First-principles data

compound & case & theory & remark & quadrupole coupling C_Q of ¹⁷O [MHz] \\
\hline
amorphous InGaZnO$_4$ quenched at 270 K/ps & O atom (bonded to 1 Ga and 3 Zn; 3.58 Å from the defect) at interstitial H (charge +1; as a hydroxyl; nearest metals Zn at 2.6 Å, Ga at 2.7 Å, In at 2.7 Å, Zn at 2.7 Å and Zn at 2.8 Å) & HSE06 on r2SCAN geometries & such values missed their lab check; a learned potential made the glass & -4.33 \\